Calculated properties

formula & space group & system & functional & result \\
\hline
SrAlB2O6 & R-3 & at 8 GPa & r2SCAN & density of states N(E) averaged over approximately E_F ± 0.2 eV 0.766 states/eV per atom \\
C5Cl8F4N2O & C2/c, #15 & - & r²SCAN+rVV10 & lowest zone-centre optic mode frequency (negative when imaginary) -32.85 cm-1 \\